Computed values

## NbIr₈As₂₃ in Pm, No. 6, spin-restricted
r2SCAN meta-GGA results
ρ: 8.93 g/cm³
cohesive energy (E_coh): 4.48 eV/atom

## BaMg₂Sb₂(101̄1) in P3̄m1, No. 164
r2SCAN meta-GGA results
E_vac − E_VBM: 3.90 eV

## Zr₂CdC in P6₃/mmc, No. 194
r2SCAN meta-GGA results
formation energy per atom: -0.63 eV/atom

## AlSiCN in P3m1
r2SCAN, with the LDA for the positron results
positron bulk lifetime τb: 148 ps

## Mn₃Fe₃Si₂ in R3m, No. 160
r2SCAN meta-GGA results
remark: the magnetic order is undecided
maximum local moment m_max: 3.01 μ_B
volume magnetization μ0M: 0.00 T
spin polarization ratio at the Fermi energy (absolute value): 0.00 %
energy change from FM to the most stable non-FM ordering: -2 meV per magnetic atom

## La₃PdSb₂ in Pnma, No. 62
r2SCAN meta-GGA results
remark: the magnetic order is undecided
maximum local moment m_max: 0.19 μ_B
volume magnetization μ0M: 0.10 T
spin polarization ratio at the Fermi energy (absolute value): 8 %
energy change from FM to the most stable non-FM ordering: 0.0 meV per magnetic atom

## Zr₆In₂N in Fm3̄m, No. 225
r2SCAN meta-GGA results
volume per atom: 20.3 Å3/atom

## aluminium monoxycarbide in P6₃mc, No. 186
r2SCAN+rVV10 results
volume per atom: 9.8 Å3/atom

## ZrNi₂Si₂ in I4/mmm, No. 139
r2SCAN meta-GGA results
modulus of elasticity in shear: 90 GPa
Young's modulus: 231 GPa

## BiIn₃Te₂ in I4/mmm, No. 139
r2SCAN+rVV10 results
ρ: 7.50 g/cm³
formation energy with respect to competing phases: 31 meV/atom
cohesive energy (E_coh): 2.84 eV/atom
D(EF): 0.34 per eV per atom

## AcIr₃Ga₂ in P6/mmm, No. 191
r2SCAN meta-GGA results
volume per atom: 18.1 Å3/atom

## Hf₅TaC₆(131) in C2/m, No. 12
r2SCAN meta-GGA results
work function: 3.71 eV

## InGaS₃ in Cmc2₁, No. 36, neutral vacant sulfur site (VS)
HSE06+D3 results
total magnetic moment change ΔM upon vacancy formation: 0.00 μ_B

## Mg₃ZnTe₄ in P4̄3m, No. 215, lithium at the magnesium position (LiMg)
r2SCAN+rVV10, against HSE06's band edges results
acceptor ionization energy ΔEA from the valence band edge: 0.58 eV
deepest defect energy level (above the VBM or below the CBM, whichever is closer): 0.58 eV

## ScZr₄N₄ in I4/m, No. 87
r2SCAN meta-GGA results
modulus of elasticity in shear: 128 GPa
Young's modulus: 318 GPa

## Ti₃B₂(110) in P4/mbm, No. 127
r2SCAN meta-GGA results
work function: 3.20 eV